First-principles data

[r2SCAN+rVV10] metal-ferroelectric-metal stack of (111)-oriented Pca2_1 Hf0.5Zr0.5O2 and Rh(111) electrodes at zero bias, 6 cation planes thick, ordered alloy, fcc Rh strained to fit the film, abrupt single-domain model, polarization counted from cubic fluorite, with 1/2 O removed for each outermost cation at its top interface, polarized away from the top interface (remark: not checked against measurements; includes any change in the interface's reconstruction): energy of the oxygen-poor interface relative to the stoichiometric one (uncorrected, chemical potential set by O2 at 0 K) = 3.49 eV per O removed